Computed values

TlNbO3 in Ima2 by an optimally tuned hybrid with spin-orbit coupling → calculated band gap 1.78 eV
NaAuSe in Cmcm by HSE06 → calculated band gap 2.45 eV
NaZr2TiF11 in C2/m, no. 12 by r²SCAN → calculated band gap 0.25 eV
TlBiOF2 in P21/m, no. 11 by HSE06 → calculated band gap 4.22 eV
AgBS3 in Cc, no. 9 by HSE06 → calculated band gap 2.33 eV
Li2MgO2 in P-3m1 by HSE06 → calculated band gap 6.82 eV
Li4BiCuS4 in P-3m1, no. 164 by r2SCAN+D4 → calculated band gap 1.51 eV
PbMnO(BO3) in Pnma, no. 62 by r2SCAN+U+rVV10 → calculated band gap 0.90 eV
Cs2FeO(PO4) in Cc, no. 9 by r2SCAN+U → calculated band gap 3.23 eV
Fe5(PO4)3(OH) in P21, no. 4 by r2SCAN+U → calculated band gap 2.93 eV
NaBe2B in Fm-3m, no. 225 by HSE06 → calculated band gap 0.00 eV
ordered Cs0.5Rb0.5Te in P-6m2, no. 187 by r²SCAN → calculated band gap 0.84 eV
KIF6 in Fm-3m, no. 225 by PBE0 → calculated band gap 6.28 eV
xenotime YPO4 by HSE06 → calculated band gap 7.83 eV [expt.: band gap = 8.1 eV]
Rb2SiF6 in Fm-3m, no. 225 by HSE06 → calculated band gap 9.57 eV
TlSnI3 in Imma, no. 74 by HSE06 → calculated band gap 1.20 eV